First-principles data

r²SCAN+rVV10 gives In$_{5}$S$_{5}$Br (Pmn2$_{1}$) a net magnetization of 0.00 μB per atom.
r²SCAN predicts that MgAlPS (R3m) has a net magnetization of 0.00 μB per atom.
r²SCAN gives scheelite-type LiBiF$_{4}$ a net magnetization of 0.00 μB per atom.
r²SCAN gives Cs$_{3}$SrSiS$_{4}$I (P2$_{1}$/c) a net magnetization of 0.00 μB per atom.
r²SCAN gives KScVO$_{4}$F (Pna2$_{1}$) a net magnetization of 0.00 μB per atom.
r²SCAN gives Hf$_{2}$TiB$_{4}$N (R$\bar{3}$m) a net magnetization of 0.00 μB per atom.
r²SCAN+rVV10 gives Ga$_{4}$As$_{4}$H$_{4}$ICl$_{3}$ (Pm) a net magnetization of 0.00 μB per atom.
r²SCAN predicts that lithium metathiogermanate (P6$_{1}$) has a net magnetization of 0.00 μB per atom.
r²SCAN+rVV10 predicts that Ga3AsS3 (P63mc) has a net magnetization of 0.00 μB per atom.
r²SCANh gives lambda-tantalum pentoxide (Pbam) a net magnetization of 0.00 μB per atom.
r²SCAN+rVV10 predicts that In4Bi3Sb (P4mm) has a net magnetization of 0.00 μB per atom.
r²SCAN gives GaAl$_{5}$Te$_{9}$ (Cm) a net magnetization of 0.00 μB per atom.